Formula  Space group  System  Method  Remark  Result
Zr2Pt2AlBi  I-42d  -  r2SCAN  -  vibrational Helmholtz free energy at 50 K 29 meV per atom; vibrational Helmholtz free energy at 100 K 25 meV per atom; vibrational Helmholtz free energy at 200 K 6 meV per atom; vibrational Helmholtz free energy at 298 K -25 meV per atom; vibrational Helmholtz free energy at 600 K -163 meV per atom; vibrational Helmholtz free energy at 1000 K -404 meV per atom
Cd2Sn2SbP3  C2  hole carriers  HSE06 + spin-orbit coupling  -  Seebeck coefficient S at T = 300 K and doping concentration 1e+18 cm⁻³ 415 uV/K; Seebeck coefficient S at T = 300 K and doping concentration 1e+19 cm⁻³ 239 uV/K; Seebeck coefficient S at T = 300 K and doping concentration 1e+20 cm⁻³ 110 uV/K; Seebeck coefficient S at T = 300 K and doping concentration 1e+21 cm⁻³ 44 uV/K
CuCdAlS3  Cm  -  r2SCAN  signs depend on the cell's orientation  piezoelectric stress coefficient e11 0.38 C/m²; piezoelectric stress coefficient e12 -0.14 C/m²; piezoelectric stress coefficient e13 -0.15 C/m²; piezoelectric stress coefficient e15 -0.08 C/m²; piezoelectric stress coefficient e24 0.18 C/m²; piezoelectric stress coefficient e26 -0.15 C/m²
LiErS2  R-3m  -  r2SCAN  -  Li-projected mean phonon frequency 197 1/cm; Er-projected mean phonon frequency 108 1/cm; S-projected mean phonon frequency 233 1/cm